Simulation summary

At the LAK on r²SCAN geometries level, an O atom (bonded to 2 In and 1 Ga at 1.86 to 2.18 Å) in In-Ga-Zn oxide (amorphous, 2:1:1 metal atomic ratio) (defect-free, quenched sample 6) (remark: such values missed their lab check; a learned potential made the glass) shows a quadrupole coupling C_Q of ¹⁷O of 4.55 MHz.
At the HSE06 on r²SCAN geometries level, an O atom (bonded to 1 In and 2 Zn; to 1 In, 1 Ga and 2 Zn without the defect; 2.59 Å from the defect) at an O vacancy holding one H (charge +1; as H on metal; the missing O was bonded to 2 In, 1 Ga and 1 Zn; nearest metals Ga at 1.8 Å, Zn at 2.2 Å, In at 2.6 Å, In at 2.8 Å and Ga at 3.3 Å) in non-crystalline InGaZnO4 formed by cooling at 270 kelvin per picosecond (remark: such values missed their lab check; a learned potential made the glass) shows a quadrupole coupling C_Q of ¹⁷O of 4.50 MHz.
At the r2SCAN level, an O atom (bonded to 3 In and 1 Zn; 1.96 Å from the defect) at an O vacancy (charge +2; the missing O was bonded to 3 In and 1 Zn; nearest metals In at 2.1 Å, In at 2.2 Å, Zn at 2.4 Å, In at 2.8 Å and Zn at 3.5 Å) in amorphous In-Ga-Zn oxide (In:Ga:Zn = 1:1:2) (remark: such values missed their lab check; a learned potential made the glass; includes a lasting rearrangement of the glass) shows a quadrupole coupling C_Q of ¹⁷O of -3.71 MHz and a field-gradient asymmetry η of 0.73.
According to r²SCAN with semicore states, an O atom (bonded to 2 In, 1 Ga and 1 Zn at 1.88 to 2.23 Å) in In-Ga-Zn oxide (amorphous, 2:2:1 metal atomic ratio) (defect-free, quenched sample 5) (remark: such values missed their lab check; a learned potential made the glass) has a quadrupole coupling C_Q of ¹⁷O of 2.21 MHz.
According to r2SCAN, an O atom (bonded to 3 In; 2.85 Å from the defect) at interstitial H (charge -1; as a hydroxyl; nearest metals In at 2.7 Å, In at 2.7 Å, In at 3.0 Å, In at 3.3 Å and In at 3.5 Å) in amorphous In-Ga-Zn oxide (In:Ga:Zn = 3:1:1) (remark: such values missed their lab check; a learned potential made the glass; it may ionize in a larger cell; metals trap two of the electrons, and in HSE06 such forms are almost never as stable as charge +1) has a quadrupole coupling C_Q of ¹⁷O of 5.41 MHz and a field-gradient asymmetry η of 0.39.
According to LAK on r²SCAN geometries, an O atom (bonded to 2 In, 1 Ga and 1 Zn at 1.81 to 2.32 Å) in In-Ga-Zn oxide (amorphous, 3:1:2 metal atomic ratio) (defect-free, quenched sample 7) (remark: such values missed their lab check; a learned potential made the glass) has a quadrupole coupling C_Q of ¹⁷O of -3.16 MHz.
At the LAK on r²SCAN geometries level, an O atom (bonded to 1 In, 2 Ga and 1 Zn; to 1 In and 2 Ga without the defect; 3.69 Å from the defect) at an O vacancy (charge +2; the missing O was bonded to 2 In, 1 Ga and 1 Zn; nearest metals In at 2.0 Å, Zn at 2.2 Å, Ga at 2.3 Å, In at 2.7 Å and Zn at 3.3 Å) in In-Ga-Zn oxide (amorphous, 1:3:6 metal atomic ratio) (remark: such values missed their lab check; a learned potential made the glass; includes a lasting rearrangement of the glass) shows a quadrupole coupling C_Q of ¹⁷O of 3.41 MHz.
According to LAK on r²SCAN geometries, an O atom (bonded to 3 Ga; 3.98 Å from the defect) at an O vacancy holding two H (charge +2; as one H on metal and a hydroxyl; the missing O was bonded to 2 Ga and 2 Zn; nearest metals Ga at 1.8 Å, Zn at 2.2 Å, Ga at 2.3 Å, Zn at 2.5 Å and Ga at 3.2 Å) in amorphous Ga-Zn oxide (Ga:Zn = 5:1) (remark: such values missed their lab check; a learned potential made the glass) has a quadrupole coupling C_Q of ¹⁷O of 4.20 MHz.